{"formula": "YAlC", "sg": "Cmcm", "case": "Ge substituting for Al, 1 in 12", "xc": "SevenNet-0 (machine-learned potential)", "energy of substitution [eV]": 0.33}
{"formula": "LiBaBi", "sg": "P63/mmc", "case": "(11-20) surface, 9.9 Å film", "xc": "hybrid DFT (HSE06)", "avg. NN distance r_NN [angstrom]": 3.015, "height difference between the highest and lowest nuclei in the film [angstrom]": 7.528, "smallest interatomic separation [angstrom]": 2.690}
{"formula": "trigonal Zr3Se2Te4", "sg": "No. 164", "case": "neutral V_{Zr} (next to 6 Se), vs. pure elements, 36 atoms/cell", "xc": "rVV10", "formation energy E_f [eV]": 6.23}
{"formula": "RbBS2", "sg": "R-3c", "case": "(11-20) surface, 7.9 Å film", "xc": "hybrid DFT (HSE06)", "IP [eV]": 4.45}
{"formula": "tetragonal Ni5SnSe2", "sg": "No. 139", "case": "free-standing 2D crystal, 2 ML", "xc": "TM", "vacuum work function [eV]": 4.75}
{"formula": "ScSbSeTe2", "sg": "C2/m", "xc": "DFT-LDA", "electron band mass [m₀]": 0.66}
{"formula": "orthorhombic La2Rh3PtP4", "sg": "No. 21", "case": "neutral V_{La}, calculated in a cell of 30 atoms", "xc": "hybrid DFT (HSE06)", "D(E) averaged from about 0.4 eV below to about 0.4 eV above E_F [states/eV per atom]": 0.383}
{"formula": "rhombohedral HgGa4Sb4Te", "sg": "No. 160", "case": "(11-20)-oriented surface, 8.7 Å thick", "xc": "SevenNet-l3i5 (machine-learned potential)", "E_surf [J/m2]": 0.28}